First-principles data

The mean line of the regular O atoms inside the amorphous In2O3 in a stack of amorphous In2O3 with an amorphous HfO2 overlayer was studied in PBEsol ΔSCF on HSE06 geometries (remark: one small model of the interface), where its core-level O 1s binding energy (from the valence band maximum of amorphous In2O3, calibrated to one measured line) equals 528.51 eV. Within r2SCAN-D4/SMD//B3LYP-D4, the aqueous cleavage of the Si-O bond of SiF3-OB(OH)3⁻ (a cluster model of borosilicate glass) by acid hydrolysis with H3O⁺ (3 further explicit waters, etchant at 1 mol/L, associative path) (remark: this method missed its lab check; the change with temperature is unreliable) is found to have a log10 of the Eyring rate per bond in s⁻¹ (80 °C, 1 mol/L of etchant) of 9.3 and a log10 of the Eyring rate per bond in s⁻¹ (160 °C, 1 mol/L of etchant) of 8.1.